Computed values

Calculations on MoSi2-type AlAu2 ((001)-plane biaxial strain: -1%) with r2SCAN yield a mean density of states in a window of roughly ±0.2 eV centred on EF of 0.218 states/eV per atom, an avg. Fermi velocity vF of 12.38 10⁵ m/s, a strain energy per atom of 1.635 meV atom⁻¹ and an average in-plane stress (σxx + σyy)/2 (tensile > 0) of -1.549 GPa.